At the HISS level, a (010)-oriented monoclinic TaSrBa2O6 surface (C2/m, no. 12) (slab thickness = 6.0 Å) shows a vacuum work function of 5.69 eV.
At the r2SCAN+rVV10 level, a (010)-oriented orthorhombic CoZrSi surface (Pnma, no. 62) (slab thickness = 5.7 Å) shows a vacuum work function of 4.29 eV.
According to r2SCAN+rVV10, a (110)-oriented cubic InRh2Fe surface (Fm-3m, no. 225) (slab thickness = 6.5 Å) has a vacuum work function of 4.62 eV.
At the DFT (LDA) level, the (10-10) surface of UPdGa (P-62m) (5.9 Å film) shows a vacuum work function of 3.42 eV.
At the DFT-HSE06 level, a slab model of the (10-10) surface of Sn2In3PtY3 (~13 Å thick, indexed on the ordered crystal's axes, outermost Sn replaced by Pb) shows a vacuum work function of 3.49 eV.
At the DFT-HSE06 level, a (110)-oriented orthorhombic In2IrBa surface (Cmcm, no. 63) (slab thickness = 12.3 Å) shows a vacuum work function of 3.85 eV.
According to DFT-HSE06, a (10-10)-oriented hexagonal Al3ZnMg3Ge2 surface (P-62m, no. 189) (slab thickness = 5.8 Å) (remark: doubtful) has a vacuum work function of 4.30 eV.
According to WC, a (110)-oriented cubic Bi2SnHg surface (Fm-3m, no. 225) (slab thickness = 10.8 Å) (remark: doubtful) has a vacuum work function of 4.13 eV.
At the DFT-r2SCAN level, the (10-11) surface of Pd8AuSn6 (R-3) (12.4 Å film) shows a vacuum work function of 4.53 eV.
At the DFT-r2SCAN level, a (110)-oriented tetragonal ordered Hf0.2Ti0.8N surface (I4/mmm, no. 139) (slab thickness = 4.3 Å) shows a vacuum work function of 2.58 eV.
According to TASK, a (001)-oriented ζ-Fe2N-type CV2 surface (slab thickness = 7.5 Å) has a vacuum work function of 2.61 eV.
According to DFT-PBEsol, a (101)-oriented tetragonal W4VNb5 surface (P4/mmm, no. 123) (slab thickness = 9.4 Å) has a vacuum work function of 3.93 eV.